When D03 triiron silicide (-2.4% strain along the [001] axis, no transverse cell relaxation) is calculated with DFT (r2SCAN) (remark: doubtful), the energy relative to the unstrained cell is 4.442 meV/atom. We ran DFT (LDA) on ordered InP0.8As0.2 (Imm2) and found that its hole mass (harmonic mean over directions) is 0.086 m_e. We ran DFT (r2SCAN) on the dysprosium iridium silicide DyIrSi3 (I4mm) and found that its net magnetic moment is 0.93 μB/atom. When YBiO2I2 (P4mm) is calculated with DFT (LDA), the volume is 22.8 Å³/atom.